compound  space group  case  method  calculated band gap [eV]
In2AlSb2As  P3m1  +1.2% biaxial strain in the (0001) plane  DFT (r2SCAN)  0.00